We ran PBE0-D3(BJ) on the gas-phase reaction Al(NEt2)3 + NH3 → Al(NH2)(NEt2)2 + HNEt2 and found that its absolute value of the TS imaginary frequency is 1314 cm^-1, its breaking N-H bond length in the transition state is 1.264 Å, its breaking Al-N bond length in the transition state is 1.956 Å, its R$_{TS}$(N-H) for bond formation is 1.372 Å and its R$_{TS}$(Al-N) for bond formation is 1.949 Å.

When Ru$_{\mathrm{Al}}$ in Al$_3$Sc (No. 221) is calculated with optB86b-vdW on r2SCAN geometries (remark: not checked against measurements), the Ru impurity formation energy, referenced to bulk Ru and bulk Al is -0.39 eV.

When gaseous Si(NMe2)(OMe)3 (name: (dimethylamino)trimethoxysilane) is calculated with ωB97M-V without VV10//ωB97X-D3(BJ) (remark: not checked against measurements), the mean static electronic polarisability is 15.7 Å3.

When gaseous C2F3Br⁺ (doublet, cation of: bromotrifluoroethylene) is calculated with ωB97X-D3(BJ), the minimum Hirshfeld charge on a single F atom is 0.06 e, the highest net charge on an individual fluorine atom from Hirshfeld population analysis is 0.07 e, the minimum Hirshfeld charge on a single C atom is 0.13 e, the highest net charge on an individual carbon atom from Hirshfeld population analysis is 0.29 e, the Hirshfeld charge of the bromine atom is 0.36 e and the Hirshfeld spin on each F is 0.08.

When IrO$_2$ (No. 136) ((111) top surface, current along [10-1], single crystal with fully diffuse surfaces) is calculated with r2SCAN + a Boltzmann size-effect model (remark: not checked against measurements; its bulk resistivity comes from a calculation that missed its lab check), the electrical resistivity as a 5 nm thin film at 295 K is 21.1 μΩ cm, the electrical resistivity as a 10 nm thin film at 295 K is 15.2 μΩ cm and the electrical resistivity as a 20 nm thin film at 295 K is 12.0 μΩ cm.

We ran r2SCAN + transition-state theory on oxygen vacancy, amorphous InGaZnO$_4$, 3 K/ps cooling (168-atom sample no. 2) (remark: a learned potential made the glass; not checked against measurements; corrected for the glass's own relaxation) and found that its Arrhenius activation energy of the defect diffusivity (q = +2, 100–400 °C) is 1.31 eV and its log10 of the diffusion prefactor in cm²/s (charge +2, 100 to 400 °C) is -0.2.

We ran PBEsol on rescaled r2SCAN geometries on F trapped at a vacancy of Co in CoAl (Pm-3m) (F next to 1 Co and 4 Al) (remark: not checked against measurements; run without spin, though r2SCAN would give the crystal moments) and found that its interstitial F–vacancy binding energy without zero-point correction (positive = attractive) is 2.69 eV and its E$_b$(F–vacancy) for interstitial F (positive = bound, incl. r²SCAN ZPE) is 2.73 eV.

When copper at the Mo(110)//bcc Ta(110) coincidence interphase boundary (one solute atom per 0.63 nm², matched at 9:8 surface cells, rotated by 19.5°, Ta strained by 1.1% and 1.1%) is calculated with GGA-PBEsol (remark: not checked against measurements; an idealized interface, with no sites tried inside the Ta; an atom of the conductor has entered the other material), the E$_{seg}$,min (from a bulk Mo substitutional site, negative if bound) is -0.74 eV.

We ran harmonic transition-state theory on rev-vdW-DF2 on the surface reaction Al(N(CH$_3$)$_2$)_ads → Al_ads + N(CH$_3$)$_2$_ads on Al/Ni-terminated NiAl(110) (remark: this method missed its lab check on barriers; the saddle has no imaginary mode on a rigid slab) and found that its log10 of the rate constant of the forward reaction in s⁻¹ at 200 °C is -0.8, its log10 of the rate constant of the forward reaction in s⁻¹ at 300 °C is 1.5, its log10 of the rate constant of the forward reaction in s⁻¹ at 400 °C is 3.0 and its log10 of the reverse rate coefficient in s⁻¹ per surface site at 300 °C, for unit coverages of the reacting species is 11.1.

We ran r2SCAN on r2SCAN+rVV10 geometries on a free-standing (100) slab of nonpolar orthorhombic (Pbcn) ZrO$_2$ with 6 cation layers (indexed on a 5.0 × 5.6 × 5.2 Å cell, in-plane lattice relaxed, with areas as cut, bare) (remark: not checked against measurements; the Pbcn crystal isn't quite a minimum; the film left that phase as it relaxed, and what it became depends on the search) and found that its slab energy in excess of the bulk crystal divided by the total area of both surfaces is 1.529 J/m², its relative energy ΔE referenced to monoclinic P21/c bulk is 588.9 meV per cation and its absolute vacuum-level difference between the two surfaces is 0.27 eV.

When gaseous CuCp(CNMe)⁻ (doublet, anion of: (cyclopentadienyl)(methyl isocyanide)copper) is calculated with ωB97X-D3(BJ) (remark: the ion is at best metastable), the zero-point energy is 3.467 eV.

We ran r2SCAN-D4//ωB97X-D3(BJ) on the reactant complex of the gas-phase insertion Al(CH3)2Cl + SiF2 → Al(SiClF2)(CH3)2 (singlet) (remark: not checked against measurements) and found that its enthalpy minus the summed enthalpies of the isolated reactants, all at 298 K is -85.0 kJ/mol.

When wurtzite Al$_{0.75}$Sc$_{0.25}$N co-doped with Zn (4.17% of cation sites) and Si (4.17% of cation sites) (stress-free, one quasi-random Al32Sc12Si2Zn2N48 cell) is calculated with r2SCAN+rVV10, the mean net Bader charge of Al is 2.50 e, the mean net Bader charge of Si is 3.14 e, the mean net Bader charge of Sc is 1.89 e, the mean net Bader charge of Zn is 1.08 e and the mean net Bader charge of N is -2.31 e.

When Si(100)-(2×1) with one OH and one H on each dimer (OH all on the same side of the row) and adsorbed Co(CO)$_3$(NO) (coverage 0.85 per nm², intact) is calculated with r2SCAN+rVV10 (remark: at best metastable, as a reacted form is lower in r2SCAN+rVV10), the closest H···O hydrogen-bonding contact, surface O-H as donor is 2.10 Å.

We ran rev-vdW-DF2 on adsorbed BHI on Mo(321) (remark: this method missed its lab check) and found that its formation energy taking BH$_3$(g), HI(g) and H$_2$(g) as reference states is -3.19 eV.

We ran PBE0-D3(BJ)//ωB97X-D3(BJ) on the gas-phase Ga(C$_2$H$_5$)$_3$ + Si$_2$H$_6$ ligand-exchange product complex before dissociation into GaH(C$_2$H$_5$)$_2$ and CH$_3$CH$_2$SiH$_2$SiH$_3$ (singlet) (remark: not checked against measurements) and found that its enthalpy minus the summed enthalpies of the isolated reactants, all at 298 K is -40.8 kJ/mol.